First-principles data

HSE06 predicts that the GaGeNb4(101) surface (space group P4/mcc) (6.0 Å film) has an average DOS within approximately ±0.2 eV of the Fermi level of 0.542 states/eV per atom.

r2SCAN+rVV10 predicts that the AsMoNi(10-10) surface (space group P-62m) (10.3 Å film) has an average DOS within approximately ±0.2 eV of the Fermi level of 0.705 states/eV per atom.

HSE12 gives the AuSiY(10-10) surface (space group P-62m) (18.0 Å film) an average DOS within approximately ±0.2 eV of the Fermi level of 0.136 states/eV per atom.

HSE06 predicts that a (010) thin film of Hf2In3Zr (about 13 Å thick ({110} on the underlying tetragonal axes), with Cd for the outermost In) has an average DOS within approximately ±0.2 eV of the Fermi level of 0.680 states/eV per atom.

r2SCAN+SOC gives the GeSc3Te2(010) surface (space group C2/c) (18.1 Å film) an average DOS within approximately ±0.2 eV of the Fermi level of 0.453 states/eV per atom.

HSE03 gives the (010) surface of NbMo5 (space group C2/m) (4.5 Å film) an average DOS within approximately ±0.2 eV of the Fermi level of 0.994 states/eV per atom.

GAM predicts that the (10-11) surface of CaMg6Zn6 (space group P6/mmm) (12.6 Å film) (remark: doubtful) has an average DOS within approximately ±0.2 eV of the Fermi level of 0.370 states/eV per atom.

LDA predicts that the Be2Ru(10-10) surface (space group P6_3/mmc) (11.2 Å film) has an average DOS within approximately ±0.2 eV of the Fermi level of 0.712 states/eV per atom.

r2SCAN-L gives Fe2NbV (space group P4/mmm) an average DOS within approximately ±0.2 eV of the Fermi level of 0.727 states/eV per atom, a ⟨v_F⟩ of 3.469 10⁵ m/s, a spin polarisation in the vicinity of the Fermi level of -25.92 % and a largest atomic spin magnetic moment of 0.455 μB.

HSE12 gives Rh3V (space group P6_3/mmc) an average DOS within approximately ±0.2 eV of the Fermi level of 0.424 states/eV per atom.

vdW-DF2 gives a (0001) thin film of Co4Fe (about 8 Å thick ({111} on the underlying cubic axes), with Mn for the outermost Co) an average DOS within approximately ±0.2 eV of the Fermi level of 0.935 states/eV per atom, a spin polarisation in the vicinity of the Fermi level of -57.59 % and a largest atomic spin magnetic moment of 3.788 μB.

rVV10 gives the (100) surface of FeCuAl (space group P4/nmm) (7.3 Å film) an average DOS within approximately ±0.2 eV of the Fermi level of 0.569 states/eV per atom, a spin polarisation in the vicinity of the Fermi level of -36.24 % and a largest atomic spin magnetic moment of 2.728 μB.

r2SCAN+SOC predicts that the AgRh2Si(110) surface (space group P4/mmm) (4.0 Å film) has an average DOS within approximately ±0.2 eV of the Fermi level of 0.857 states/eV per atom.

HSE06 gives MnCo5 (space group P4/mmm) an average DOS within approximately ±0.2 eV of the Fermi level of 0.288 states/eV per atom, a spin polarisation in the vicinity of the Fermi level of -30.96 % and a largest atomic spin magnetic moment of 3.683 μB.

vdW-DF-cx predicts that ordered Ta1.5Nb0.5Mo (space group P4/mmm) has an average DOS within approximately ±0.2 eV of the Fermi level of 0.946 states/eV per atom.

rMS-RPBEl gives DyAg2In (space group Fm-3m) an average DOS within approximately ±0.2 eV of the Fermi level of 2.208 states/eV per atom, a ⟨v_F⟩ of 1.467 10⁵ m/s, a spin polarisation in the vicinity of the Fermi level of -81.96 % and a largest atomic spin magnetic moment of 4.585 μB.

r2SCAN predicts that the GaPtSc(010) surface (space group Pnma) (8.7 Å film) has an average DOS within approximately ±0.2 eV of the Fermi level of 0.491 states/eV per atom.

rev-vdW-DF2 predicts that the PdPtSe3Te(010) surface (space group Pc) (6.0 Å film) has an average DOS within approximately ±0.2 eV of the Fermi level of 0.413 states/eV per atom.

PBEsol gives the (010) surface of Ca3Ag2Ge4 (space group C2/m) (6.5 Å film) an average DOS within approximately ±0.2 eV of the Fermi level of 0.484 states/eV per atom.

PBEsol predicts that the CrMo4W4(010) surface (space group Fmmm) (18.7 Å film) has an average DOS within approximately ±0.2 eV of the Fermi level of 0.687 states/eV per atom.

PBEsol predicts that LaYZn2In2 (space group P-3m1) has an average DOS within approximately ±0.2 eV of the Fermi level of 0.619 states/eV per atom, an arithmetic mean of the Voigt and Reuss shear moduli of 44.57 GPa, a polycrystalline Young's modulus (Hill) of 109.5 GPa, an elastic modulus C11 of 141.8 GPa, an elastic modulus C12 of 43.27 GPa and an elastic modulus C13 of 42.96 GPa.

PBEsol gives a (101) film of Mn3N2 (about 11 Å thick) (remark: not the ground state; doubtful) an average DOS within approximately ±0.2 eV of the Fermi level of 0.838 states/eV per atom, a spin polarisation in the vicinity of the Fermi level of 11.87 % and a largest atomic spin magnetic moment of 2.172 μB.

HSE06 gives the BNi2Pt(001) surface (space group Cmcm) (10.5 Å film) an average DOS within approximately ±0.2 eV of the Fermi level of 0.324 states/eV per atom.

optB86b-vdW gives the (11-20) surface of SrCaAu2Sn2 (space group P-3m1) (9.6 Å film) an average DOS within approximately ±0.2 eV of the Fermi level of 0.456 states/eV per atom.